Simulation summary

Q: What does harmonic transition-state theory on rev-vdW-DF2 give for the reaction Mo(PhEt)2* + O* → Mo(cyclo[C(CHCH3)CHCHCHCHCH])(PhEt)* + OH* on Mo(321) (PhEt: ethylbenzene) (remark: this method missed its lab check on barriers; close to its periodic image, so may depend on the cell's size; the barrier may be too low, as DFT didn't follow the whole path)?
A: The log10 of the backward rate constant in s⁻¹ (300 °C, per site at unit coverages) is 1.8.

Task: estimate the harmonic transition-state theory on rev-vdW-DF2 result for the reaction MoH2Cp2* → MoHCp2* + H* on Si-terminated hexagonal MoSi2(10-11) (remark: this method missed its lab check on barriers; the surface itself rearranges).
Answer: log10 of the backward rate constant in s⁻¹ (300 °C, per site at unit coverages) 2.4

Task: estimate the harmonic transition-state theory on RPBE//rev-vdW-DF2 result for the decomposition of surface-bound SiHSiH to 2 surface-bound SiH fragments on the Ru(10-15) facet.
Answer: log10 of the backward rate constant in s⁻¹ (300 °C, per site at unit coverages) 4.0

Q: What does harmonic transition-state theory on r²SCAN+rVV10//rev-vdW-DF2 give for the reaction NH2* + O* → NH* + OH* on Al-terminated γ-TiAl(110) (remark: the same calculation in rev-vdW-DF2 missed its lab check on barriers; the saddle has no imaginary mode on a rigid slab; the slab's lower magnetic state isn't used)?
A: The log10 of the backward rate constant in s⁻¹ (300 °C, per site at unit coverages) is 9.7.

Task: estimate the harmonic transition-state theory on RPBE//rev-vdW-DF2 result for copper–ligand bond scission Cu(CH3C(CH2)CH3)* → Cu* + CH3C(CH2)CH3* on Al-terminated θ-CuAl2(001) (remark: the surface itself rearranges; the saddle has no imaginary mode on a rigid slab; the saddle is mainly another motion than the bond's breaking).
Answer: log10 of the backward rate constant in s⁻¹ (300 °C, per site at unit coverages) 7.1

Q: What does harmonic transition-state theory on optB88-vdW//rev-vdW-DF2 give for the reaction BBB* → B2* + B* on Ni/Si-terminated NiSi(111) (remark: the same calculation in rev-vdW-DF2 missed its lab check on barriers; the saddle has no imaginary mode on a rigid slab; the barrier may be too low, as DFT didn't follow the whole path)?
A: The log10 of the backward rate constant in s⁻¹ (300 °C, per site at unit coverages) is 3.3.

Task: estimate the harmonic transition-state theory on rev-vdW-DF2 result for Rh(C2H4)2* → Rh(C2H4)* + C2H4* on Rh(211) (remark: this method missed its lab check on barriers; the barrier may be too low, as DFT didn't follow the whole path; an earlier saddle may be higher).
Answer: log10 of the backward rate constant in s⁻¹ (300 °C, per site at unit coverages) 5.3

Q: What does harmonic transition-state theory on r²SCAN+rVV10//rev-vdW-DF2 give for the elementary step Ni(CH2CHCH2)* → Ni(CH2CHCH)* + H* on NiAl(110) (Al/Ni termination, Al(CH3) precoverage 6.4 nm⁻²) (slab area 0.94 × 10⁻¹⁴ cm² per cell) (remark: the same calculation in rev-vdW-DF2 missed its lab check on clean surfaces' barriers; the layer rearranges into a higher form than its reference, and a lower one may exist; an adsorbed state may be short-lived)?
A: The log10 of the backward rate constant in s⁻¹ (300 °C, per site at unit coverages) is 12.5.